1. monoclinic CoFe₅GeP₂ in #6: r2SCAN (remark: the magnetic order is undecided) maximum magnetic moment on an individual atom 2.58 μ_B, saturation magnetic polarisation Js 1.26 T, absolute spin polarisation at the Fermi level 39 %, ferromagnetic stabilization energy relative to the lowest competing magnetic order 3 meV per magnetic atom
2. tetragonal FeMn₂ in #139: r2SCAN maximum magnetic moment on an individual atom 3.31 μ_B, saturation magnetic polarisation Js 0.00 T, absolute spin polarisation at the Fermi level 0.00 %, ferromagnetic stabilization energy relative to the lowest competing magnetic order -151.8 meV per magnetic atom
3. orthorhombic VLuO₃ in #62: r2SCAN maximum magnetic moment on an individual atom 1.50 μ_B, saturation magnetic polarisation Js 0.43 T, ferromagnetic stabilization energy relative to the lowest competing magnetic order 7 meV per magnetic atom; vs observed: ordered moment = 1.18 μB (distorted perovskite, for V, 4.2 K, neutron diffraction)
4. orthorhombic NiVSi₂ in #58: r2SCAN maximum magnetic moment on an individual atom 1.32 μ_B, saturation magnetic polarisation Js 0.00 T, absolute spin polarisation at the Fermi level 0.00 %, ferromagnetic stabilization energy relative to the lowest competing magnetic order -16 meV per magnetic atom
5. orthorhombic Cu₂LaBaO₄ in #65: HSE06 maximum magnetic moment on an individual atom 0.67 μ_B, saturation magnetic polarisation Js 0.00 T, ferromagnetic stabilization energy relative to the lowest competing magnetic order -178 meV per magnetic atom
6. triclinic ScFeSb₂O₆ in #2: r2SCAN+U+rVV10 maximum magnetic moment on an individual atom 3.97 μ_B, saturation magnetic polarisation Js 0.00 T, ferromagnetic stabilization energy relative to the lowest competing magnetic order -6 meV per magnetic atom
7. monoclinic CrSrF₆ in #12: r2SCAN+U (remark: the magnetic order is undecided) maximum magnetic moment on an individual atom 1.62 μ_B, saturation magnetic polarisation Js 0.23 T, ferromagnetic stabilization energy relative to the lowest competing magnetic order 1 meV per magnetic atom
8. monoclinic MoIn₂O₅ in #15: r2SCAN maximum magnetic moment on an individual atom 1.03 μ_B, saturation magnetic polarisation Js 0.00 T, ferromagnetic stabilization energy relative to the lowest competing magnetic order -19 meV per magnetic atom
9. orthorhombic Ga₂Cr₆GeCN₂ in #63: r2SCAN (remark: the magnetic order is undecided) maximum magnetic moment on an individual atom 2.31 μ_B, saturation magnetic polarisation Js 0.00 T, absolute spin polarisation at the Fermi level 0.00 %, ferromagnetic stabilization energy relative to the lowest competing magnetic order -107 meV per magnetic atom
10. orthorhombic NiSeO₃ in #62: r2SCAN+U maximum magnetic moment on an individual atom 1.71 μ_B, saturation magnetic polarisation Js 0.00 T, ferromagnetic stabilization energy relative to the lowest competing magnetic order -19 meV per magnetic atom; vs observed: ordered moment = 2.11 μB (perovskite, for Ni, 2.3 K, neutron powder diffraction)
11. Co2GeO5 in C2/m: r2SCAN+U maximum magnetic moment on an individual atom 2.73 μ_B, saturation magnetic polarisation Js 0.00 T, ferromagnetic stabilization energy relative to the lowest competing magnetic order -101 meV per magnetic atom
12. orthorhombic CrNCl in #59: r2SCAN+rVV10 (remark: the magnetic order is undecided) maximum magnetic moment on an individual atom 1.97 μ_B, saturation magnetic polarisation Js 0.50 T, absolute spin polarisation at the Fermi level 100 %, ferromagnetic stabilization energy relative to the lowest competing magnetic order 1 meV per magnetic atom